[r2SCAN] ruthenium oxide (RuO2) (space group P42/mnm, tetragonal), dilute Ag solute (remark: it replaces Ru; with a chemical potential of -1.38 eV for the replaced atom): impurity solution energy relative to its pure element = 1.72 eV